Calculated properties

1. wurtzite GaN [P63mc], Br on N's site, charge +2: PBEsol Br–Ga distance to the 3 nearest Ga neighbors 2.40 Å, longitudinal force constant Φ_L(Br–Ga) for the 3 Ga atoms nearest to Br 5.8 eV/Å², distance between Br and its 4th closest Ga neighbour 2.45 Å, bond-stretching force constant k between Br and its 4th closest Ga atom 4.4 eV/Å²